## tetragonal LaRu<sub>2</sub>Al<sub>2</sub>B (space group P4/mmm)
r²SCAN results
G: 98.9 GPa
Young's modulus E: 240 GPa
Poisson's coefficient ν: 0.21
ρ: 6.68 g/cm^3
inverse volume compressibility: 135 GPa
elastic anisotropy index Aᵁ: 0.29

## Ca3SiO4Cl2 (space group P21/c)
r²SCAN results
G: 30.0 GPa
Young's modulus E: 73.6 GPa
Poisson's coefficient ν: 0.23
ρ: 2.73 g/cm^3
inverse volume compressibility: 42.5 GPa
elastic anisotropy index Aᵁ: 0.44

## orthorhombic Sc<sub>13</sub>Zr<sub>3</sub> (space group Amm2)
r²SCAN results
G: 39.0 GPa
Young's modulus E: 96.9 GPa
Poisson's coefficient ν: 0.24
ρ: 3.62 g/cm^3
inverse volume compressibility: 62.3 GPa
elastic anisotropy index Aᵁ: 0.02

## tetragonal CrV<sub>3</sub>O<sub>10</sub> (space group P-4m2)
r2SCAN+U+rVV10 results
G: 40.9 GPa
Young's modulus E: 103 GPa
Poisson's coefficient ν: 0.26
ρ: 3.53 g/cm^3
inverse volume compressibility: 52.3 GPa
elastic anisotropy index Aᵁ: 2.3